crystal & space group & case & method & density of states within about 0.4 eV of the Fermi level [states/eV per atom] \\
\hline
Ir$_{2}$Yb & Fd$\bar{3}$m & $\mathrm{Lu_{Yb}}$ center, 1 in 8 & PBEsol & 0.806 \\
NiRe$_{3}$Y$_{2}$Si$_{4}$ & P$\bar{4}$m2 & - & HSE06 & 0.460 \\
NbMoS2Se2 & P-6m2 & W substituting for Mo, 1 in 4 & rev-vdW-DF2 & 0.500 \\
HfZrPtTe6 & P3m1 & neutral Te vacancy (site 4 of 6), 36-atom cell & MS-PBEl & 0.322 \\
Al$_{3}$Rh & P6$_{3}$/mmc & $\mathrm{Ga_{Al}}$ center (3-fold site), 1 in 24 & AM05 & 0.231 \\
MoV$_{2}$Nb$_{8}$ & C2/m & - & vdW-DF3-opt2 & 1.312 \\
Co2ZrSi2 & I4/mmm & W substituting for Zr, 1 in 5 & TM & 0.532 \\
CaCuAs & I41md & neutral Cu-on-As antisite, 30-atom cell & PBEsol & 0.320 \\
PdTi$_{2}$Si$_{2}$ & C2/m & $\mathrm{As_{Si}}$ center (next to 3 Pd, 1 Si and 5 Ti), 1 in 12 & WC & 0.621 \\
TaW3Se8 & Imm2 & - & GFN1-xTB (tight binding) & 0.353 \\
Ni$_{4}$Ti$_{3}$ & R$\bar{3}$ & $\mathrm{Ta_{Ni}}$ center (14-fold site), 1 in 16 & r2SCAN & 0.918 \\
Ir$_{3}$Ru & I4/mmm & $\mathrm{Pt_{Ir}}$ center (site 2 of 2), 1 in 24 & rVV10 & 0.922 \\